Calculated properties

* inverse trirutile Cr2WO6 (P42/mnm), double counting: following, kelvin: 600, wavelength: 633: r2SCAN+DMFT at 600 K with no U on the anions, paramagnetic, at long wavelengths DMFT refractive index n in the long-wavelength limit 2.60